DFT results

r²SCAN run on glassy ZrSiHfTaOx (Zr:Si:Hf:Ta = 41:28:23:8) (remark: a learned potential made the glass) finished: total dielectric constant (electronic + ionic) = 13.4
r²SCAN run on glassy B-Al-O-N (cation ratio B:Al = 56:44, N/(N+O) = 0.28) (remark: a learned potential made the glass) finished: total dielectric constant (electronic + ionic) = 6.63
r²SCAN with HSE06's shift run on amorphous Hf61Nb34Si5 oxide (remark: a learned potential made the glass) finished: calculated E_Tauc = 4.48 eV, n(633 nm) = 2.067
r²SCAN with HSE06's shift run on amorphous Ge25Sb8Se50Te17 (remark: a learned potential made the glass; this method failed a lab check: Tauc gap, between like materials) finished: calculated E_Tauc = 1.26 eV
r²SCAN run on glassy ZrSiHfAlOx (Zr:Si:Hf:Al = 41:25:22:12) (remark: a learned potential made the glass) finished: total dielectric constant (electronic + ionic) = 14.7
r²SCAN+rVV10 run on glassy silicon strontium oxide (Sr/(Si+Sr) = 0.14) (remark: a learned potential made the glass) finished: dens. = 2.669 g cm⁻³, Young's modulus (Y) = 66.7 GPa, avg. CN of cations = 4.34, mean bond distance = 1.831 Å, formation energy E_f = -3.03 eV atom⁻¹
r²SCAN with HSE06's shift run on amorphous Hf85Ta10Al5 oxide (remark: a learned potential made the glass) finished: calculated E_Tauc = 5.07 eV, n(633 nm) = 2.077
r²SCAN run on amorphous Zr43Ta37Hf13Si7 oxide (remark: a learned potential made the glass) finished: total dielectric constant (electronic + ionic) = 19.2